With PET-OMAD-S (machine-learned potential), we obtain for tetragonal copper cadmium germanium selenide ((110) in-plane biaxial strain of +1.5%) a ΔE vs. the undeformed cell of 3.281 meV/atom and a half-trace of the in-plane stress tensor (compression negative) of 1.539 GPa. Calculations on trigonal PtNiSi (P3m1) with GGA-PBE yield a lattice constant a of 3.895 Å, a lattice parameter c of 6.280 Å, a D_calc of 11.34 g/cm^3 and an average distance from each atom to its closest neighbor of 2.341 Å.